Formula	Space group	Theory	Result
BaC2Ru2	Fddd	r2SCAN meta-GGA	states at the Fermi level per eV per atom of its element (Ba 5d) 0.17; states at the Fermi level per eV per atom of its element (Ru 4d) 0.31; states at the Fermi level per eV per atom of its element (C 2p) 0.12
BiF3N	C2/c	r2SCAN meta-GGA	theoretical gap slope with log volume 2.15 eV; theoretical least direct gap slope with log volume 2.63 eV